First-principles data

Task: estimate the mBEEF result for Sr₃MoO₆ (C2/m, no. 12) (external pressure of 20 GPa).
Answer: 50th-percentile optical transition energy 8.698 eV

Task: estimate the HSE06+D3 result for fcc Ar (Fm3̄m, no. 225).
Answer: me* 0.61 m_e
Experimentally, it has an electron mass of 0.5 m_e (solid, from Wannier series of Xe impurity, impurity exciton spectra).

Q: What does r2SCAN+rVV10 give for V2Sn3S2Se8 (P3m1) (on the lattice of Ta2Sn3S2Se8)?
A: The mean nearest-neighbour (NN) spacing is 2.599 angstrom and the ⟨d⟩ from the V site to its 6 NNs is 2.533 angstrom.

Q: What does GGA-PBEsol give for Ag₄NpO₅ (I4/m, no. 87)?
A: The ΔEf is -1.1 eV per atom.

Task: estimate the r2SCAN meta-GGA result for Zr₃RuSi₃ (C2/m, no. 12).
Answer: ρ 6.332 g/cm3, mean nearest-neighbour (NN) spacing 2.545 angstrom, a-axis lattice constant 10.05 angstrom, unit-cell parameter b 3.949 angstrom, unit-cell edge length c 12.94 angstrom and β (conventional cell) 110.4 deg

Q: What does GGA-PBEsol give for MnCo7 (P-6m2) (remark: doubtful)?
A: The total magnetic moment per atom is 0.8 μ_B/atom.

Q: What does r2SCAN+D3(BJ) give for Au₂HgSiSSe₃ (Cm, no. 8) (remark: doubtful: it includes the strain energy of another functional's geometry)?
A: The ΔEf is -0.2 eV per atom.

Task: estimate the GGA-PBEsol result for Cu₄Ni (I4/mmm, no. 139).
Answer: mean atomic volume 11 Å^3/atom

Task: estimate the r2SCAN meta-GGA result for K2H4SnS2O10 (P-1).
Answer: ΔEf -1.5 eV per atom

Task: estimate the HSE06 hybrid DFT result for SrCa3Pt2Pd (R-3m) (R-3m order with 50% unlike pairs) (remark: doubtful: it includes the strain energy of another functional's geometry).
Answer: total energy with respect to the R3m configuration with 50% unlike-atom pairs 0.262 meV atom⁻¹

Task: estimate the HSE06 hybrid DFT result for Mo₂CrN (P6₃/mmc, no. 194).
Answer: total magnetic moment per atom 0.7 μ_B/atom

Task: estimate the optPBE-vdW result for BaMgCo₅P₂ (P4/mmm, no. 123).
Answer: spin polarisation in the vicinity of the Fermi level -49.94 % and maximum local spin moment 1.379 μ_B